Calculated properties

We ran rev-vdW-DF2 on a single Bi adatom on bare CoSi2(111), ending in a Si-Co-Si trilayer (remark: the same calculation in r2SCAN+rVV10 missed its lab check on metal adatoms) and found that its adatom binding energy relative to the free atom (negative = bound) is -3.756 eV.
When an O atom (bonded to 2 In and 2 Zn; 2.74 Å from the defect) at an O vacancy with one H 3.1 Å away (charge -1; as H on metal; the missing O was bonded to 1 In, 1 Ga and 2 Zn; the metals nearest to the vacant site are In at 1.7 Å, In at 2.1 Å, Zn at 2.2 Å, Ga at 2.7 Å and Zn at 3.2 Å) in amorphous InGaZnO_x (In/Ga/Zn molar ratio 1/1/2) is calculated with r2SCAN meta-GGA (remark: not checked against measurements; a learned potential made the glass; metals trap two of the electrons, and in HSE06 such forms are almost never as stable as charge +1; includes a lasting rearrangement of the glass; without the cell's charged background, about 0.2 eV higher per unit of positive charge; with the core hole its sign may differ), the initial-state O 1s core-level binding energy shift relative to the O average in the defect-free film is 0.19 eV and the initial-state O 1s core-level binding energy shift relative to the same atom in the defect-free structure is 0.04 eV.
When Sc-doped Pbcn HfO2 (6.25 cat.% Sc) with compensating O vacancies on 1.56% of O sites (+3% biaxial strain relative to the polar phase's (111) plane, lowest-energy orientation for this phase, one Hf30Sc2O63 SQS cell) is calculated with r2SCAN+rVV10 (remark: not checked against measurements), the shortest pseudocubic lattice parameter is 5.014 angstrom, the intermediate pseudocubic lattice parameter is 5.191 angstrom and the pseudocubic long-axis length is 5.521 angstrom.
When the recoil ejection of Cl from the surface of Mo(110), with half a layer of O in threefold hollows (2×1), then modified (added Cl: 7.2 per nm²) (1.12 nm² slab at 0 K, outermost Cl with 3 bonds to substrate Mo, launched at 3.317 eV along the outward normal, single run) is calculated with r2SCAN molecular dynamics (remark: the fragment may still share charge with the slab where its flight was stopped), the change in potential energy ΔU at t = 13.99 fs is 0.57 eV, the change in potential energy ΔU at t = 26.3 fs is 1.16 eV, the change in potential energy ΔU at t = 43.5 fs is 1.73 eV, the change in potential energy ΔU at t = 64.5 fs is 2.15 eV and the change in potential energy ΔU at t = 85.5 fs is 2.35 eV.
We ran rev-vdW-DF2//r2SCAN+rVV10 on the etch step *RuCl2 + *Cl → RuCl3(g) (the Ru is an adatom, and takes Cl from the terrace) on Ru(10-10) with a terrace Cl coverage of 1.1 nm⁻² (0.92 nm² surface cell) (remark: not checked against measurements; its electronic state is in doubt; r2SCAN+rVV10's magnetism here may be an artefact; the open-shell product is less sure) and found that its overall barrier height with desorption, max(Ej − Ei) for state j after state i is 7.29 eV.
We ran r2SCAN meta-GGA on an O atom (bonded to 2 In and 1 Ga; 3.12 Å from the defect) at an O vacancy holding one H (charge +1; as H on metal; the missing O was bonded to 3 In and 1 Ga; nearest metals In at 2.5 Å, In at 2.5 Å, In at 2.7 Å, Ga at 2.7 Å and In at 3.0 Å) in amorphous In-Ga oxide (In:Ga = 1:1) (remark: such values missed their lab check; a learned potential made the glass; includes a lasting rearrangement of the glass; the sign means little, as η is near 1) and found that its ¹⁷O C_Q is 4.28 MHz and its electric-field-gradient (EFG) asymmetry η is 0.96.
We ran r2SCAN+rVV10 on Fe_5 cluster supported on a MoSe2 monolayer (lowest-energy flat-lying configuration) (remark: the flat form isn't level) and found that its shortest Fe-Fe bond length in the cluster is 2.33 angstrom, its shortest distance to a surface Se atom is 2.37 angstrom, its Bader charge transfer from the cluster to the support (positive when the cluster loses electrons) is 1.22 e, its net spin magnetisation of the cluster by Hirshfeld partitioning is 16.0 Bohr magnetons and its metal–support adhesion energy of the whole cluster, with the free cluster held in its adsorbed shape (positive if bound) is 3.54 eV.
When Si on Hf's site next to interstitial Li in monoclinic HfO2 [P21/c] (in its lowest form at each charge) is calculated with HSE06 hybrid DFT (remark: not checked against measurements), the E(+/−) - E_VBM is 4.54 eV, the pressure coefficient of the energy separation from the VBM up to the (+1/-1) level is 43 meV/GPa and the pressure coefficient of the depth of the (+1/-1) charge transition level below the conduction band edge is -43 meV/GPa.
We ran HSE06 on r2SCAN geometries on a Zn atom (bonded to 4 O; 3.72 Å from the defect) at an O vacancy with one H 3.7 Å away (charge -1; as H on metal; the missing O was bonded to 1 In and 2 Zn; the metals nearest to the vacant site are Zn at 1.7 Å, In at 1.8 Å, Zn at 1.8 Å, Zn at 3.0 Å and In at 3.4 Å) in In-Zn-O in the amorphous phase (In:Zn at. ratio 2:1) (remark: such values missed their lab check; a learned potential made the glass; it may ionize in a larger cell; metals trap two of the electrons, and in HSE06 such forms are almost never as stable as charge +1) and found that its ⁶⁷Zn C_Q is 20.2 MHz.
We ran ωB97X-D3(BJ) on the gas-phase oxidative addition Ir(EtCp)(CO) + HCl → IrH(EtCp)Cl(CO) and found that its entropy change of the reaction at 298 K and 1 bar is -169.5 J/(mol K) and its zero-point energy correction to the reaction enthalpy is 12.8 kJ mol⁻¹.
We ran LAK ΔSCF on r2SCAN geometries on an O atom (neighbours In at 2.07 Å (which has 5 O), In at 2.13 Å (6 O), In at 2.14 Å (5 O)) in In-Ga-O in the amorphous phase (In:Ga at. ratio 3:1) (undefected host, quenched structure no. 8) (remark: not checked against measurements; a learned potential made the glass) and found that its O 1s core-level shift (CLS) from the mean O binding energy in the pristine film is -0.22 eV.
When Au on C's site in C [Fd-3m] (charge 0, spin 3/2, about Td symmetry, nucleus: C with 3 C at 1.49 Å and 1 Au at 1.91 Å, 1.91 Å from the atom with the most spin, mean of 4 alike) is calculated with HSE06 hybrid DFT, the ¹³C isotropic hyperfine parameter a_iso is 16.3 MHz, the b(¹³C) (where A∥ = a + 2b) is 15.0 MHz, the net unpaired spin inside the atomic Voronoi polyhedron is 0.378 electrons, the s-projected spin magnetization within the atom's PAW sphere is 0.015 electrons and the site-projected net spin of p character (PAW sphere) is 0.247 electrons.
We ran BEEF-vdW on rev-vdW-DF2 geometries on an ordered monolayer of the phosphonic acid C7H9O3P (R-PO(OH)2 → RPO3H* + ½ H2, R = benzyl) on bare (100)-oriented TiN surface (4.48 × 10¹⁴ molecules/cm², 2 per cell) (remark: this kind of calculation missed its lab check; such changes were mostly too negative) and found that its work function change upon coating is 0.71 eV.
We ran r2SCAN meta-GGA on interstitial O near the Si(001)/HfO2 interface (0.6 Å into the Si from interface 2, the lower (001) face of Si against HfO2, bonded to 2 Si at charge 0, bonded to 1 Hf + 1 Si at charge -2, Fermi level at the VBM of Si, against O2 molecules) (remark: one site in one model; includes a wider rearrangement of the stack; its rebonding leaves an atom further out short of a bond; the defect moves or rebonds away from this site; its depth differs with its charge; not checked against measurements) and found that its formation energy of the defect with charge q = -1 is -2.61 eV.
When the ligand transfer F* + SiF3Cl → Cl* + SiF4, which hands Cl to a top Ga atom (originally bonded to 3 F and 2 O) on fluorinated β-Ga2O3(010), with 11.6 F per nm² (1.37 nm² cell) is calculated with r2SCAN+rVV10 (remark: this method missed its lab check on barriers; a more strongly bound state lies off this path; includes a rearrangement after desorption; the barrier may be largely the molecule's release from another site; the surface is metastable, as it has a lower form), the overall barrier height with desorption, max(Ej − Ei) for state j after state i is 0.47 eV.
We ran PBEsol on HSE06 geometries on Zn on Si's site in 3C-SiC [F-43m] (3C polytype, charge -1, spin 1/2, about C3v symmetry, nucleus: Si with 4 C at 1.84 to 1.90 Å, 4.93 Å from the atom with the most spin, mean of 3 alike) and found that its net unpaired spin inside the atomic Voronoi polyhedron is 0.010 electrons.
When the reaction SiH4* → SiH3* + H* on Ru/Si-terminated CsCl-type RuSi(110) precovered with 2.1 tmm per nm² (0.97 nm² cell, tmm: trimethylenemethane) is calculated with harmonic transition-state theory on RPBE//rev-vdW-DF2, the log10 of the backward rate constant in site⁻¹ s⁻¹ at 300 °C and unit coverages is 9.2 and the log10 of the unblocked reaction probability per gas-surface encounter at 300 °C (no blocking by the layer) is 0.0.
When the reaction H2O* → OH* + H* on Rh(111) precovered with 1.9 acac per nm² (1.57 nm² cell, acac: acetylacetonate) is calculated with harmonic transition-state theory on RPBE//rev-vdW-DF2, the base-10 logarithm of the forward reaction rate constant in s⁻¹ at 200 °C is 3.3, the base-10 logarithm of the forward reaction rate constant in s⁻¹ at 300 °C is 5.0, the base-10 logarithm of the forward reaction rate constant in s⁻¹ at 400 °C is 6.2 and the log10 of the backward rate constant in site⁻¹ s⁻¹ at 300 °C and unit coverages is 7.1.
We ran ωB97M-V/C-PCM//B3LYP-D4 on the aqueous oxidation of the Si-Ge bond of Si(GeH3)2(OH)-GeH3 (a cluster model of SiGe) by H2O2 with NH3 (3 further explicit waters, etchant at 1 mol/L, its parts already together, multistep oxidation) (remark: this method missed its lab check; the change with temperature is unreliable; ωB97M-V's barriers for Ge and SiGe are far above those from measured etch rates) and found that its log10 of the per-bond transition state theory rate in s⁻¹ at 80 °C with 1 M preformed etchant complex is 0.3.
When the solution-phase exchange [Te(C3H2O4)(OH)5]⁻ + C3H4O4 ⇄ [TeO(C3H3O4)2(OH)3]⁻ + H2O (solvent: water) (ligand, in any protonation state: malonate) is calculated with PBE0-D3(BJ)/SMD//B3LYP-D4 with 12 explicit outer waters (remark: not checked against measurements, and ωB97M-V/SMD's mean absolute error on binding constants is 2.5 log units), the logarithm of the equilibrium constant (log_10 K) at 25 °C is -4.2.
We ran r2SCAN meta-GGA on Cu_Ir at the IrAl(110)/α-quartz SiO2(0001) coincidence interface with O-terminated SiO2 (one impurity atom per 1.27 nm², near-coincidence match of 10:6 surface cells, in-plane rotation 0°, misfit accommodated by straining SiO2 1.4% and -0.6%) (remark: this method missed its lab check; an idealized interface, with no sites tried inside the SiO2; the partner has distorted; the host has moments that may be an artifact; the conductor would break within itself first; the fracture surfaces are metastable; the bare oxygen-rich face may have a lower form) and found that its Rice-Wang change in work of separation per solute atom, solute on the IrAl fracture surface (negative if embrittling) is 0.19 eV and its segregation-induced change in W_sep per unit area (solute staying on the IrAl fracture surface) is 0.02 J m-2.
When a Cl atom (in AlCl2; bonded to Al; one of 2 alike) of reacted AlMeCl2 (split into AlCl3 (with Cl from the slab, with no bond to the surface) and CH3 (on Si)) on Si(100)-(2×1), with one Cl on each dimer atom (coverage 0.85 per nm²) is calculated with r2SCAN on r2SCAN+rVV10 geometries (remark: other products may be lower), the Q_Bader of Cl (ground state) is -0.79 e, the Bader charge of Cl with the core hole (hole charge included) is 0.04 e and the adsorbate Bader electron gain in the core-hole state (overstates charge transfer) is 0.17.
We ran ωB97M-V/SMD//B3LYP-D4 on Si–O bond cleavage in SiF3-OAl(OH)2(H2O) (aluminum silicate cluster model) by HF in aqueous solution (3 extra explicit H2O, [etchant] = 1 M, associative pathway) (remark: this method missed its lab check; includes the metal's uptake of water; the metal may hold too few waters; forms with a further bridge, which can be much lower, were left out) and found that its free energy of the pre-reaction complex with respect to the isolated reactants at 25 °C is -14.4 kJ mol⁻¹, its first transition-state free energy referenced to the reactants at infinite separation (silicon–fluorine bond formation, 25 °C) is -4.0 kJ mol⁻¹, its Gibbs free energy of the first intermediate (adduct) relative to the separated reactants at 25 °C is -28.9 kJ mol⁻¹, its ΔG of TS2 vs. separated reactants (H transfer, 25 °C) is -6.7 kJ mol⁻¹, its relative free energy at 25 °C of the adduct formed as the second intermediate, with the sum of the isolated reactants set to zero is -10.7 kJ mol⁻¹ and its free energy of the Si–O bond-forming transition state TS3 relative to the isolated reactants at 25 °C is 10.1 kJ mol⁻¹.
When the reaction CH3CH2I* → CH3CHI* + H* on Ir(111) precovered with 1.9 hfac per nm² (1.61 nm² cell, hfac: hexafluoroacetylacetonate) is calculated with optB88-vdW//rev-vdW-DF2 (remark: the same calculation in rev-vdW-DF2 missed its lab check on clean surfaces' barriers; the clean surface's cell may differ in width), the ΔΔE_TS (covered − clean, each vs. gas phase) is -0.19 eV.
We ran GGA-PBEsol on Bi_3 on θ-TaN(0001) terminated by 1 ML NH at the next N sites (no reaction with the surface) (remark: the same calculation in r2SCAN+rVV10 missed its lab check; an idealized termination) and found that its energy of the non-flat (heaped or upright) geometry referenced to the flat-lying geometry is 0.21 eV.
When an O atom (bonded to 2 In and 2 Zn; 3.03 Å from the defect) at an O vacancy holding two H (charge 0; as two H on metals; the missing O was bonded to 1 In and 3 Zn; nearest metals Zn at 1.8 Å, In at 1.8 Å, Zn at 2.2 Å, Zn at 2.7 Å and In at 3.2 Å) in amorphous In-Zn oxide (In:Zn = 1:2) is calculated with HSE06 on r2SCAN geometries (remark: such values missed their lab check; a learned potential made the glass), the ¹⁷O C_Q is 2.41 MHz.
We ran PBEsol on r2SCAN geometries on the recoil ejection of NH3 from the surface of NH2/NH-covered β-Si3N4(0001) (6.0/6.0 per nm²) after addition of HF at 1.3 per nm² (centre-of-mass kick of NH3 away from the surface along its normal, not covalently bonded, N lying 0.64 Å below the highest atom, 1.50 nm² cell, 0 K) (remark: not checked against measurements) and found that its neutral NH3 removal energy at frozen geometry is 0.44 eV.
When a Ga atom (bonded to 4 O; 3.07 Å from the defect) at an O vacancy (charge 0; the missing O was bonded to 4 Ga; nearest metals Ga at 1.9 Å, Ga at 1.9 Å, Ga at 2.4 Å, Ga at 2.8 Å and Ga at 3.1 Å) in amorphous In-Ga oxide (In:Ga = 1:5) is calculated with r2SCAN meta-GGA (remark: not checked against measurements; a learned potential made the glass; includes a lasting rearrangement of the glass; with the core hole its sign may differ), the initial-state Ga 1s core-level binding energy shift relative to the Ga average in the defect-free film is 0.33 eV and the initial-state Ga 1s core-level binding energy shift relative to the same atom in the defect-free structure is -0.09 eV.
We ran PBEsol on HSE06 geometries on the Be(Ga)–Mn(Ga) pair in alpha-gallium(III) nitride (charge -1, spin 2, about Cs symmetry, nucleus: Mn with 4 N at 1.92 to 2.04 Å, part of the defect and with the most spin) and found that its net unpaired spin inside the atomic Voronoi polyhedron is 3.554 electrons.
When Cu on Zn's site next to In on Zn's site in wurtzite ZnO [P63mc] (charge +1, spin 1/2, about C1 symmetry, nucleus: O with 1 Cu at 1.93 Å and 3 Zn at 1.98 to 1.99 Å, 1.93 Å from the atom with the most spin) is calculated with r2SCAN on HSE06 geometries, the ¹⁷O quadrupole coupling constant is -2.07 MHz and the net unpaired spin inside the atomic Voronoi polyhedron is 0.106 electrons.
We ran r2SCAN meta-GGA on an O atom (bonded to 4 In; 2.66 Å from the defect) at an O vacancy with one H 2.6 Å away (charge -1; as H on metal; the missing O was bonded to 3 In; the metals nearest to the vacant site are In at 1.9 Å, In at 2.2 Å, In at 2.3 Å, In at 2.9 Å and Zn at 3.2 Å) in amorphous In-Ga-Zn oxide (In:Ga:Zn = 10:1:1) (remark: not checked against measurements; a learned potential made the glass; it may ionize in a larger cell; metals trap two of the electrons, and in HSE06 such forms are almost never as stable as charge +1; without the cell's charged background, about 0.2 eV higher per unit of positive charge; with the core hole its sign may differ) and found that its initial-state O 1s core-level binding energy shift relative to the O average in the defect-free film is 0.15 eV and its initial-state O 1s core-level binding energy shift relative to the same atom in the defect-free structure is -0.03 eV.
We ran r2SCAN with a full core hole on an O atom (neighbours Zn at 1.90 Å (which has 4 O), Zn at 1.91 Å (4 O), Zn at 1.93 Å (4 O)) in Ga-Zn-O in the amorphous phase (Ga:Zn at. ratio 1:1) (quenched structure 6, no defects, broadening of 1 eV, energy axis shifted so the ZnO peak matches experiment) (remark: not checked against measurements; a learned potential made the glass) and found that its O K-edge absorption intensity at the top of peak 1 of 5 (as a cross section) is 1.02 Mb, its oxygen K-edge photoabsorption cross section at peak 2 of 5 is 0.76 Mb, its O K-edge absorption cross section at the 3rd of 5 peaks is 0.62 Mb, its peak absorption cross section σ_peak at the oxygen K edge (4th peak out of 5) is 0.58 Mb and its peak absorption cross section σ_peak at the oxygen K edge (5th peak out of 5) is 0.37 Mb.